Q: What does r²SCAN+rVV10 give for an Al substitutional on Mg (next to 1 S and 3 Te) in Mg3S2Te in P3m1 (substitution level 1/12) (remark: doubtful)?
A: The net spin moment of the cell is 0.165 μB and the largest spin moment on one atom is 0.018 μB.

Task: estimate the GGA-PBEsol result for a N substitutional on O (next to 2 Mg and 4 Zn) in Mg2ZnO3 in I4/mmm (16.7% N doping, +0.75% biaxial strain in the (001) plane) (remark: doubtful).
Answer: net spin moment of the cell 0.120 μB and largest spin moment on one atom 0.032 μB